LDA gives Sn2Cd2Se3Te (P4/mmm) (on the lattice of Sn2Ge2Se3Te) an electronic density of states near the Fermi level (within about 0.2 eV) of 0.184 states/eV per atom. PBE predicts that SnGe9 (R3m) (-3.6% uniaxial strain along [1-100], other dimensions held) (remark: doubtful: the k-mesh, or the interpolation on it, may be too coarse) has an electronic density of states near the Fermi level (within about 0.2 eV) of 0.052 states/eV per atom. PW91 predicts that Zr$_{2}$V (P-6m2, No. 187) has an electronic density of states near the Fermi level (within about 0.2 eV) of 1.343 states/eV per atom. PBE gives BaCoOSe (Cmcm, No. 63) an electronic density of states near the Fermi level (within about 0.2 eV) of 0.495 states/eV per atom, a spin polarization P close to the Fermi level of -92.38 % and a largest on-site spin moment of 2.197 Bohr magnetons. AM05 gives face-centered cubic Ir an electronic density of states near the Fermi level (within about 0.2 eV) of 0.857 states/eV per atom and a ⟨v$_{F}$⟩ of 8.319 10⁵ m/s. LDA (VWN) predicts that epsilon-TiO (remark: doubtful) has an electronic density of states near the Fermi level (within about 0.2 eV) of 0.135 states/eV per atom. PBE predicts that GaHg (P213) has an electronic density of states near the Fermi level (within about 0.2 eV) of 0.449 states/eV per atom. PBEsol predicts that MnCoPd$_{2}$ (Pmmm, No. 47) has an electronic density of states near the Fermi level (within about 0.2 eV) of 0.854 states/eV per atom, a ⟨v$_{F}$⟩ of 2.954 10⁵ m/s, a spin polarization P close to the Fermi level of -62.65 % and a largest on-site spin moment of 3.708 Bohr magnetons. SCAN predicts that W3Re (Immm) (+1.6% uniaxial strain along [010]) has an electronic density of states near the Fermi level (within about 0.2 eV) of 0.591 states/eV per atom and a ⟨v$_{F}$⟩ of 6.676 10⁵ m/s. PBEsol predicts that Sr$_{2}$ZrNbO$_{6}$ (P4/mmm, No. 123) has an electronic density of states near the Fermi level (within about 0.2 eV) of 0.229 states/eV per atom. RPBE predicts that PtSe4V (C2/m, No. 12) (-2.4% biaxial strain parallel to (100), zero out-of-plane strain) has an electronic density of states near the Fermi level (within about 0.2 eV) of 0.399 states/eV per atom, a spin polarization P close to the Fermi level of 58.85 % and a largest on-site spin moment of 1.349 Bohr magnetons. r²SCAN gives Ta$_{5}$C$_{2}$N$_{3}$ (R-3m, No. 166) (remark: doubtful) an electronic density of states near the Fermi level (within about 0.2 eV) of 0.333 states/eV per atom. TPSS predicts that NbCrSi (P-62m, No. 189) (+1.6% uniaxial strain along [11-20]) has an electronic density of states near the Fermi level (within about 0.2 eV) of 0.521 states/eV per atom, a strain-induced change in total energy of 3.007 meV atom⁻¹ and a uniaxial stress σ (positive in tension) of 4.449 GPa. PBE gives Ni$_{3}$Ag$_{3}$In$_{2}$ (R3m, No. 160) (at 20 GPa) an electronic density of states near the Fermi level (within about 0.2 eV) of 0.474 states/eV per atom. LDA predicts that Zr$_{2}$TiN$_{3}$ (P-3m1, No. 164) (-1.5% biaxial strain in the (0001) plane) has an electronic density of states near the Fermi level (within about 0.2 eV) of 0.337 states/eV per atom. optB88-vdW gives HfZr$_{3}$Si$_{4}$ (Pm, No. 6) (+2.4% shear strain between [100] and [010]) an electronic density of states near the Fermi level (within about 0.2 eV) of 0.256 states/eV per atom.